[rVV10] Y4AsP2Se in P2/m: computed band gap = 0.00 eV
[PBEsol+DMFT] Ti2N (titanium nitride) in R-3m, under an applied pressure of 8 GPa: computed band gap = 0.00 eV
[hybrid DFT (HSE06)] In3AlP3Sb in Cm, with the lattice vectors of Ga3AlP3Sb: computed band gap = 0.90 eV
[DFT (LDA)] Sn5ZnS3Se3 in R3 (remark: doubtful: the gap is so narrow that the bands may be crossed or inverted): computed band gap = 0.04 eV
[DFT (LDA)] A15 Nb3In, (110) in-plane biaxial strain of +0.5%: computed band gap = 0.00 eV; vs expt.: unstrained Nb3In (Pm-3n): band gap 0 eV (a metal, no gap)
[HSEsol] BeZn2CdTe4 (beryllium zinc cadmium telluride) in P-42m: computed band gap = 2.17 eV
[hybrid DFT (HSE06)] Nb2AlC (niobium aluminum carbide) in R-3m, biaxially strained by +3% in the (0001) plane, cell otherwise fixed: computed band gap = 0.00 eV; vs expt.: unstrained Nb2AlC (MAX phase): band gap 0 eV (metallic, no gap)
[hybrid DFT (HSE06)] CsRbS (cesium rubidium sulfide) in F-43m: computed band gap = 2.85 eV